DFT results

crystal; space group; system; experiment; functional; remark; result
CaRh2B2; Fddd; neutral Ca vacancy, 30-atom cell; -; PBEsol; -; density of states within about 0.4 eV of the Fermi level 0.219 states/eV per atom
CaZn3Ga; I4mm; (100) surface, 4.2 Å film; -; MACE-MPA-0 (machine-learned potential); -; surface energy 0.8 J/m²
Ca2MnSnSe4; P2/m; neutral Se vacancy (next to 3 Ca, 1 Mn and 2 Sn), 32-atom cell; -; PBEsol+DMFT; -; "largest lasting moment of a d shell in the paramagnet 4.882 μB; largest instantaneous moment of a d shell 4.894 μB"
rhombohedral BN; -; -; a = 2.504, c = 10.01 Å (r-BN); r2SCAN+rVV10; -; "lattice constant a 2.500 Å; lattice constant c 9.757 Å"
Ag4Y3Ca; P4/mmm; Ag_Y (q = 0) defect (site 2 of 3), 32-site supercell; -; HISS; -; density of states within about 0.4 eV of the Fermi level 0.560 states/eV per atom
TaSr2O4; I4/mmm; (100) slab, 4.0 Å thick; -; r2SCAN; -; calculated band gap 0.0 eV
Cu2HfSi2; I4/mmm; (100) slab, 3.7 Å thick; -; LDA; doubtful: it includes the strain energy of another functional's geometry; surface energy 2.3 J/m²
In2ZrSe3; P21/m; Sb substituting for Se (3-fold site), 1 in 12; -; rVV10; -; substitution energy 1.9 eV
Cu2Li3O4; C2/m; -; -; r2SCAN; -; "density of states within about 0.4 eV of the Fermi level 0.215 states/eV per atom; spin polarisation near the Fermi level 96.79 %; largest spin moment on one atom 0.336 μB"
Y2IrNi; P4/mmm; Fe substituting for Ni, 1 in 8; -; PBEsol; doubtful; net spin moment of the cell 1.307 μB
AlZr6As2; P-62m; -; -; PBEsol; -; volume 20 Å³ per atom
MoTaSe4; Cm; -; -; PBEsol; -; calculated band gap 0.0 eV
HPbOI; C2/m; -; -; HSE06; -; "calculated widest gap near the Fermi level 2.996 eV; calculated gap between filled and empty levels 2.996 eV"
PtCoRuV; Pmmm; Ru_V (q = 0) defect, 32-site supercell; -; PBEsol; -; density of states within about 0.4 eV of the Fermi level 0.959 states/eV per atom
Sc2BiS; R-3m; -; -; OFR2; -; density of states within about 0.4 eV of the Fermi level 0.513 states/eV per atom
Te3As4; C2/m; As_i (q = 0) defect, 42-site supercell; -; PBEsol+D3; -; density of states within about 0.4 eV of the Fermi level 0.334 states/eV per atom
Cr3N; P312; He_i (q = 0) defect, nitrogen-rich, 24 atoms/cell; -; r2SCAN+rVV10; doubtful: it includes the strain energy of another functional's geometry; formation energy 2.9 eV
WTi2CaO8; C2/m; (100) slab, 10.5 Å thick; -; HISS; doubtful: it includes the strain energy of another functional's geometry; surface energy 0.7 J/m²
Al8CaSr3; Cm; -; -; HSE06; -; density of states within about 0.4 eV of the Fermi level 0.422 states/eV per atom
NpO2F2; R-3m; two-dimensional structure, 3 ML; -; rVV10; doubtful: the gap is so narrow that the bands may be inverted; mean electron effective mass 6.80 electron masses
AlZnHf4N2; P-6m2; -; -; PBEsol; without LO-TO splitting; highest zone-center phonon frequency 551 cm⁻¹
theta-CuAl2; -; Mn_Cu defect, 25% Mn doping; -; LDA; -; "density of states within about 0.4 eV of the Fermi level 0.509 states/eV per atom; spin polarisation near the Fermi level -5.25 %; net spin moment of the cell 1.034 μB; largest spin moment on one atom 0.944 μB"
In3Sc4YN8; P2/m; C_N defect (next to 4 In and 2 Sc), 1-in-16 replacement; -; r2SCAN+D3(BJ)-ATM; doubtful: the moment doesn't fit the electron count, so bands are partly filled on this k-mesh; "calculated widest gap near the Fermi level 0.906 eV; calculated gap between filled and empty levels 0.000 eV"
TaHf2Ge6; C222; V_Ge (q = 0) defect (next to 5 Ge, 4 Hf and 1 Ta), 36-site supercell; -; r2SCAN+SOC; -; density of states within about 0.4 eV of the Fermi level 0.355 states/eV per atom